Calculated properties

According to transition-state theory on HSE06-D3(BJ)//r2SCAN+rVV10, the reaction Zr-O-H* + SiH3(NiPr2) → Zr-O-SiH3* + HNiPr2 (next cycle's ligand exchange; following O-H* + ZrCl4 → O-ZrCl3* + HCl and then O-ZrCl3* + H2O → O-ZrCl2(OH)* + HCl and then O-ZrCl2(OH)* + H2O → O-ZrCl(OH)2* + HCl and then O-ZrCl(OH)2* + H2O → O-Zr(OH)3* + HCl; the grafted Zr is bonded to one O and one OH of the surface) on (101) face of α-cristobalite (SiO₂) bearing 4.9 single silanols (≡Si–OH) per square nanometre (1.63 nm² cell) (remark: r2SCAN+rVV10 missed its lab check on barriers; a higher saddle may lie on the way; the products lie above the transition state) has a log₁₀ of the barrier-crossing rate constant (s⁻¹) from an intermediate at 100 °C of 7.7, a log₁₀ of the barrier-crossing rate constant (s⁻¹) from an intermediate at 200 °C of 8.5, a log₁₀ of the barrier-crossing rate constant (s⁻¹) from an intermediate at 300 °C of 9.0 and a log₁₀ of the barrier-crossing rate constant (s⁻¹) from an intermediate at 400 °C of 9.4.